Computed values

## Ga6PNAs4 (space group Cm)
PBE results
ΔE_mix vs. Cm Ga3PAs2 and Cm Ga3NAs2: 15.96 meV per atom